Computed values

| Compound | Case | Method | Remark | Result |
|---|---|---|---|---|
| methylated amorphous SiO2 (a model of SiOCH), with 2.8 Si-CH3 and 1.4 OH per nm² | reaction [C2H3O2]* + MoCl5 → Cl* + [C2H3O2]MoCl4 at a full inhibitor layer of acetic acid (bound by AcOH + OH* → C2H3O2* + H2O; 0.7 per nm²), 1.45 nm² cell, gas at 10 Pa | transition-state theory on rev-vdW-DF2//r2SCAN+rVV10 | not checked against measurements; from a constrained structure, not a true saddle; one patch of a glass that a learned potential made; the slab may have a lower form; with estimated vibrations | Arrhenius activation energy for reaction from the adsorbed state (400 °C) 1.08 eV; log10 of the rate constant from the adsorbed state in s⁻¹ at 400 °C 3.7; lg(k$_{rev}$/s⁻¹), T = 400 °C 6.5; decadic logarithm of the reaction probability per incident molecule at 400 °C -10.5 |
| amorphous Al$_{2}$O$_{3}$ surface with an OH density of 7.2 nm⁻² | reaction [C2H3O2]* + Ru(tmm)(CO)3 → [C2H3O2]Ru(tmm)(CO)2* + CO (Ru(tmm)(CO)3 = tricarbonyl(trimethylenemethane)ruthenium) at a full inhibitor layer of acetic acid (bound by AcOH + OH* → C2H3O2* + H2O; 5.4 per nm²), less one molecule per cell,, 1.11 nm² cell, gas at 10 Pa | transition-state theory on ωB97M-V//r2SCAN+rVV10 | not checked against measurements; an unconfirmed saddle; one patch of a glass that a learned potential made; the reference layer relaxed to a lower form; the slab has a lower form; with estimated vibrations | Arrhenius activation energy for reaction from the adsorbed state (250 °C) 1.81 eV; log10 of the rate constant from the adsorbed state in s⁻¹ at 250 °C -5.5; lg(k$_{rev}$/s⁻¹), T = 250 °C 4.4; decadic logarithm of the reaction probability per incident molecule at 250 °C -18.0 |
| a-Si$_{3}$N$_{4}$ with 4.3 NH$_{2}$/nm² and 4.3 NH/nm² | reaction Ru(chd)(CO)3 → Ru(chd)(CO)2* + CO (Ru(chd)(CO)3 = tricarbonyl(1,3-cyclohexadiene)ruthenium) at a full inhibitor layer of butanal (bound by butanal → C4H8O*; 0.9 per nm²), 1.16 nm² cell, gas at 10 Pa | transition-state theory on optB88-vdW//r2SCAN+rVV10 | not checked against measurements; an unconfirmed saddle; its edge-sharing tetrahedra may be unusually reactive; one patch of a glass that a learned potential made; the slab has a lower form; with estimated vibrations | Arrhenius activation energy for reaction from the adsorbed state (250 °C) 1.48 eV; log10 of the rate constant from the adsorbed state in s⁻¹ at 250 °C -1.2; lg(k$_{rev}$/s⁻¹), T = 250 °C 6.1; decadic logarithm of the reaction probability per incident molecule at 250 °C -10.8 |
| pristine Ru(0001) | reaction Ru(acac)2(CO)2 → C12H13O6Ru* + H* (by C-H scission; Ru(acac)2(CO)2 = bis(acetylacetonato)dicarbonylruthenium), 1.57 nm² cell, gas at 10 Pa | transition-state theory on optB88-vdW//r2SCAN+rVV10 | r2SCAN+rVV10 missed its lab check on sticking probabilities; the adsorbed molecule has a nearly broken bond; with estimated vibrations | Arrhenius activation energy for reaction from the adsorbed state (250 °C) 0.72 eV; log10 of the rate constant from the adsorbed state in s⁻¹ at 250 °C 5.0 |
| pristine W(110) | reaction Hf(MeCp)2Me(OMe) → C14H19HfO* + H* (by C-H scission; Hf(MeCp)2Me(OMe) = methoxo(methyl)bis(methylcyclopentadienyl)hafnium) at a full inhibitor layer of bis(dimethylamino)dimethylsilane (bound by SiMe2(NMe2)2 → SiC4H12N* + C2H6N*; 1.3 per nm²), 1.48 nm² cell, gas at 10 Pa | transition-state theory on rev-vdW-DF2//r2SCAN+rVV10 | not checked against measurements; the inhibitors move aside, over an unknown barrier; with estimated vibrations | Arrhenius activation energy for reaction from the adsorbed state (250 °C) 1.06 eV; log10 of the rate constant from the adsorbed state in s⁻¹ at 250 °C 0.5; lg(k$_{rev}$/s⁻¹), T = 250 °C 4.5; decadic logarithm of the reaction probability per incident molecule at 250 °C -12.8 |
| amorphous HfO$_{2}$ surface with an OH density of 6.7 nm⁻² | reaction O-H* + HfCp2Me2 → O-Hf(C5H5)2Me* + CH4 (HfCp2Me2 = bis(cyclopentadienyl)dimethylhafnium) at a full inhibitor layer of trimethoxy(propyl)silane (bound by Si(nPr)(OMe)3 + H* → SiC5H13O2* + CH4O; 2.5 per nm²), less one molecule per cell,, 1.19 nm² cell, gas at 10 Pa | transition-state theory on ωB97M-V//r2SCAN+rVV10 | not checked against measurements; one patch of a glass that a learned potential made; with estimated vibrations | Arrhenius activation energy for reaction from the adsorbed state (250 °C) 1.45 eV; log10 of the rate constant from the adsorbed state in s⁻¹ at 250 °C -2.4; lg(k$_{rev}$/s⁻¹), T = 250 °C -9.5; decadic logarithm of the reaction probability per incident molecule at 250 °C -9.8 |
| pristine Cu(111) | reaction Hf(OtBu)4 → Hf(OtBu)3* + OtBu* (Hf(OtBu)4 = tetrakis(tert-butoxo)hafnium) at a full inhibitor layer of acetylacetone (enol) (bound by Hacac → C5H7O2* + ½ H2; 2.7 per nm²), less one molecule per cell,, 1.48 nm² cell, gas at 10 Pa | transition-state theory on optB88-vdW//r2SCAN+rVV10 | not checked against measurements; an unconfirmed saddle; the inhibitors move aside, over an unknown barrier; with estimated vibrations | Arrhenius activation energy for reaction from the adsorbed state (250 °C) 0.62 eV; log10 of the rate constant from the adsorbed state in s⁻¹ at 250 °C 6.7; decadic logarithm of the reaction probability per incident molecule at 250 °C -2.3 |
| TiN (100), bare | reaction Mo(PhEt)2 → C16H19Mo* + H* (by C-H scission, on the surface's metal atoms; Mo(PhEt)2 = bis(ethylbenzene)molybdenum), 1.16 nm² cell, gas at 10 Pa | transition-state theory on rev-vdW-DF2//r2SCAN+rVV10 | this method missed its lab check on sticking probabilities; crowded by its periodic images | Arrhenius activation energy for reaction from the adsorbed state (250 °C) 1.06 eV; log10 of the rate constant from the adsorbed state in s⁻¹ at 250 °C 2.2 |
| hydroxylated monoclinic ZrO2(-111), with 4.5 bridging OH per nm² | reaction [C4H11O3P]* + Ru(tmm)(CO)3 → [C4H11O3P]Ru(tmm)(CO)2* + CO (Ru(tmm)(CO)3 = tricarbonyl(trimethylenemethane)ruthenium) at a full inhibitor layer of butylphosphonic acid (bound by BuPO3H2 + OH* → PC4H10O3* + H2O; 4.5 per nm²), less one molecule per cell,, 1.33 nm² cell, gas at 10 Pa | transition-state theory on r2SCAN+rVV10 | not checked against measurements; from a constrained structure, not a true saddle; the reference layer relaxed to a lower form; with estimated vibrations | Arrhenius activation energy for reaction from the adsorbed state (250 °C) 2.40 eV; log10 of the prefactor of the reaction from the adsorbed state in s⁻¹ at 250 °C 13.2; log10 of the rate constant from the adsorbed state in s⁻¹ at 250 °C -9.9; lg(k$_{rev}$/s⁻¹), T = 250 °C 6.8; decadic logarithm of the reaction probability per incident molecule at 250 °C -22.8 |
| bare Mo(110) | reaction [C4H9S]* + TaCl5 → Cl* + [C4H9S]TaCl4* at a full inhibitor layer of butanethiol (bound by BuSH → C4H9S* + ½ H2; 5.9 per nm²), less one molecule per cell,, 1.54 nm² cell, gas at 10 Pa | transition-state theory on r2SCAN+rVV10 | not checked against measurements; from a constrained structure, not a true saddle; the adsorbed precursor is ionized, so this holds only at about one per cell; the top may be a constrained point on the way into the layer; with estimated vibrations | Arrhenius activation energy for reaction from the adsorbed state (400 °C) 1.19 eV; log10 of the prefactor of the reaction from the adsorbed state in s⁻¹ at 400 °C 12.6; log10 of the rate constant from the adsorbed state in s⁻¹ at 400 °C 3.8 |
| OH-covered Cu$_{2}$O(100) (5.6 bridging OH per nm²), a model for native Cu oxide | reaction O-H* + MoOF4 → O-MoOF3* + HF, 1.43 nm² cell, gas at 10 Pa | transition-state theory on rev-vdW-DF2//r2SCAN+rVV10 | this method missed its lab check on sticking probabilities; a lower path may exist; an electron probably moves on adsorption | Arrhenius activation energy for reaction from the adsorbed state (250 °C) 0.72 eV; log10 of the rate constant from the adsorbed state in s⁻¹ at 250 °C 6.1 |
| amorphous TiO2 with 4.1 OH per nm² | reaction C6H11O* + H2O → C6H12O + OH* at a full inhibitor layer of 3-hexyne (bound by hexyne + H* → C6H11*; 2.7 per nm²), 1.46 nm² cell, gas at 10 Pa | transition-state theory on r2SCAN+rVV10 | this method missed its lab check on layers' densities and losses; one patch of a glass that a learned potential made | Arrhenius activation energy for reaction from the adsorbed state (250 °C) 0.81 eV; log10 of the prefactor of the reaction from the adsorbed state in s⁻¹ at 250 °C 12.2; log10 of the rate constant from the adsorbed state in s⁻¹ at 250 °C 4.4; lg(k$_{rev}$/s⁻¹), T = 250 °C 10.8; −k$_{B}$ d ln k$_{des}$/d(1/T) of the gaseous product at 250 °C 0.55 eV; log10 of the prefactor of desorption of the gaseous product in s⁻¹ at 250 °C 17.8 |
| 2×1 reconstruction of the Si$_{0.5}$Ge$_{0.5}$ (100) surface terminated with one hydrogen per dimerized atom | reaction Si2H6 → SiH2(SiH3)* + H* (opening one of the surface's Si-Ge bonds), 1.22 nm² cell, gas at 10 Pa | transition-state theory on r2SCAN+rVV10 | this method missed its lab check on sticking probabilities; one random arrangement of the alloy; with estimated vibrations | Arrhenius activation energy for reaction from the adsorbed state (250 °C) 2.02 eV; log10 of the prefactor of the reaction from the adsorbed state in s⁻¹ at 250 °C 12.8; log10 of the rate constant from the adsorbed state in s⁻¹ at 250 °C -6.6; lg(k$_{rev}$/s⁻¹), T = 250 °C -7.1; decadic logarithm of the reaction probability per incident molecule at 250 °C -19.8 |
| AlN(0001) (3 NH$_{2}$ + 1 NH$_{3}$ on every four surface Al atoms) with the surface product of N-H* + MoF$_{6}$ → N-MoF$_{5}$* + HF | reaction MoF5* + H2 → MoHF4* + HF, 1.00 nm² cell, gas at 10 Pa | transition-state theory on ωB97M-V//r2SCAN+rVV10 | not checked against measurements; a lower path may exist; the polar slab has an unscreened field; the precursor's own reaction is doubtful; the reference surface relaxed to a lower form | Arrhenius activation energy for reaction from the adsorbed state (250 °C) 1.53 eV; log10 of the rate constant from the adsorbed state in s⁻¹ at 250 °C -5.1; decadic logarithm of the reaction probability per incident molecule at 250 °C -18.0 |
| amorphous InGaZnO$_{4}$ surface with an OH density of 6.9 nm⁻² | reaction O-H* + HfCl4 → O-HfCl3* + HCl at a full inhibitor layer of aniline (bound by aniline + OH* → C6H6N* + H2O; 4.3 per nm²), less one molecule per cell,, 1.16 nm² cell, gas at 10 Pa | transition-state theory on r2SCAN+rVV10 | not checked against measurements; from a constrained structure, not a true saddle; one patch of a glass that a learned potential made; the slab has a lower form; with estimated vibrations | Arrhenius activation energy for reaction from the adsorbed state (250 °C) 0.97 eV; log10 of the prefactor of the reaction from the adsorbed state in s⁻¹ at 250 °C 13.1; log10 of the rate constant from the adsorbed state in s⁻¹ at 250 °C 3.7; decadic logarithm of the reaction probability per incident molecule at 250 °C -3.1 |
| Si(100)-(2×1), with one H on each dimer atom | reaction Si-H* + HfCpCl3 → Si-Cl* + HfH(C5H5)Cl2 (HfCpCl3 = trichloro(cyclopentadienyl)hafnium), 1.18 nm² cell, gas at 10 Pa | transition-state theory on optB88-vdW//r2SCAN+rVV10 | r2SCAN+rVV10 missed its lab check on sticking probabilities | Arrhenius activation energy for reaction from the adsorbed state (250 °C) 1.15 eV; log10 of the rate constant from the adsorbed state in s⁻¹ at 250 °C 0.8; lg(k$_{rev}$/s⁻¹), T = 250 °C 9.8; decadic logarithm of the reaction probability per incident molecule at 250 °C -11.7 |